{"compound": "NbSSe", "space_group": "P63mc", "method": "PBE", "density of states within about 0.2 eV of the Fermi level [states/eV per atom]": 0.866}
{"compound": "FePt2Ni2", "space_group": "R-3m", "system": "(10-11) surface plane, 9.1 Å thick", "method": "PBEsol", "surface energy [J/m2]": 2.26}
{"compound": "ordered MoS1.5Se0.5", "space_group": "Cm", "system": "2D slab, 1L nanosheet", "method": "LDA", "remark": "doubtful: it includes the strain energy of another functional's geometry", "formation energy [eV/atom]": -0.99}
{"compound": "W2MoS5Se", "space_group": "Cm", "system": "2D slab, 2-layer", "method": "GLLB-SC", "hole mass (harmonic mean over directions) [m_e]": 1.063}
{"compound": "tantalum digermanide", "space_group": "Fddd", "system": "(001) surface plane, 8.9 Å thick", "method": "PBE", "density of states within about 0.2 eV of the Fermi level [states/eV per atom]": 0.829}
{"compound": "Si6C4SnGe", "space_group": "P1", "method": "optB88-vdW", "remark": "doubtful: it includes the strain energy of another functional's geometry", "formation energy [eV/atom]": 0.29}
{"compound": "ordered InSb0.5As0.5", "space_group": "P-4m2", "system": "Ge substituting for As, 25% Ge-doped, under +2% (001) epitaxial strain", "method": "PBE", "lattice constant a [Å]": 4.630, "lattice constant c [Å]": 6.258, "mean distance from the doped site to its 4 nearest neighbours [Å]": 2.698, "change in volume per atom [%]": -0.112}
{"compound": "VW2Si6", "space_group": "Fmmm", "system": "(001) surface plane, 13.6 Å thick", "method": "PBE", "surface energy [J/m2]": 2.27}
{"compound": "cotunnite-type calcium dihydride", "system": "neutral H self-interstitial, 24 atoms per supercell", "method": "HSE06@PBE", "calculated widest gap near the Fermi level [eV]": 2.196, "calculated gap between filled and empty levels [eV]": 0.967, "net spin moment of the cell [μB]": 1, "largest spin moment on one atom [μB]": 0.055}
{"compound": "Li2Pd7Pt5Cd2", "space_group": "I-42m", "method": "r²SCAN", "volume [Å³/atom]": 15.1}
{"compound": "NbWS2Se2", "space_group": "Cm", "method": "PBE+D3(BJ)", "volume [Å³/atom]": 18.9}
{"compound": "Ag2CuAl9", "space_group": "P4/mmm", "system": "neutral B at an interstitial site, 24 atoms per supercell", "method": "PBEsol", "remark": "doubtful", "density of states within about 0.4 eV of the Fermi level [states/eV per atom]": 0.350}
{"compound": "ZrTiN", "space_group": "Cmmm", "system": "(010) surface, 15.4 Å film", "method": "PBE", "work function [eV]": 3.31}
{"compound": "Sc2GaAlO6", "space_group": "R3", "system": "neutral Al vacancy, 40-atom cell", "method": "r²SCAN", "mean outward shift of the defect site's first shell of neighbours [Å]": 0.249, "largest shift of a host atom [Å]": 0.349}
{"compound": "Be4TiV", "space_group": "F-43m", "system": "Zr substituting for Ti, dopant: Zr, 12.5%", "method": "PBEsol", "density of states within about 0.4 eV of the Fermi level [states/eV per atom]": 0.637, "spin polarisation near the Fermi level [%]": -33.39, "net spin moment of the cell [μB]": 17.82, "largest spin moment on one atom [μB]": 1.369}
{"compound": "δ-Al3Ni2", "space_group": "P-3m1", "method": "r²SCAN", "density of states within about 0.2 eV of the Fermi level [states/eV per atom]": 0.243}
{"compound": "VCo2Si6", "space_group": "P-3m1", "system": "Sn substituting for Si (next to 1 Co, 3 Si and 3 V), 1 out of 24", "method": "PBE", "density of states within about 0.4 eV of the Fermi level [states/eV per atom]": 0.487}
{"compound": "willemite-II trisilicon tetranitride", "space_group": "I-43d", "system": "neutral N vacancy, 28 atoms per supercell", "method": "WC", "net spin moment of the cell [μB]": 1, "largest spin moment on one atom [μB]": 0.099}
{"compound": "alpha-beryllium dibromide", "system": "neutral F at an interstitial site, 30 atoms per supercell", "method": "PBE+D3(BJ)", "net spin moment of the cell [μB]": 1, "largest spin moment on one atom [μB]": 0.125}
{"compound": "D022 VPt3", "system": "(100) surface plane, 7.7 Å thick", "method": "PET-OMat-S (machine-learned potential)", "surface energy [J/m2]": 2.20}
{"compound": "WC", "space_group": "P63mc", "system": "(10-10) surface, 10.8 Å film", "method": "r²SCAN", "calculated band gap [eV]": 0.00, "measured": "bulk WC (P-6m2): band gap = 0 eV (a metal, no gap)"}
{"compound": "ordered W0.5Mo0.5O2", "space_group": "Cmmm", "system": "(010) surface plane, 7.0 Å thick", "method": "PBE", "surface energy [J/m2]": 1.14}
{"compound": "AlInGa4P4As2", "space_group": "Cm", "system": "(010) surface plane, 5.9 Å thick", "method": "HSE06@PBE", "electron affinity [eV]": 4.89}
{"compound": "fluorite-type cobalt disilicide", "system": "(110) surface plane, 9.5 Å thick", "method": "PBE", "surface energy [J/m2]": 1.71}